Calculations on the (001) surface of Li2HgGaAlS5 (space group C2) with r²SCAN yield a surface energy of 0.47 J/m2.

Calculations on the (100) surface of CuGe4Te4 (space group P-43m) with r²SCAN (remark: perhaps lowered by a distortion) yield a surface energy of 0.20 J/m2.